First-principles data

Al- and Ta-codoped o-HfO₂ (Pca2₁), Al at 6.25% and Ta at 6.25% of the cation sublattice, lattice-matched to the polar phase's (001) plane under +2% biaxial strain, own minimum-energy orientation, cation disorder from a single Hf₂₈Al₂Ta₂O₆₄ SQS by DFT (PBEsol) (remark: not checked against measurements) -> relative energy ΔE (vs. monoclinic film) 74.8 meV per formula unit